Calculated properties

rhombohedral Se2Sn4Te3Zn [No. 160] by AM05 (remark: doubtful: it includes the strain energy of another functional's geometry) => formation energy -0.28 eV/atom
rhombohedral Mn2Na2NiO6 [No. 146], lattice parameters set to NiAg2Mn2O6 values by DFT-HSE06 => computed bandgap energy 3.27 eV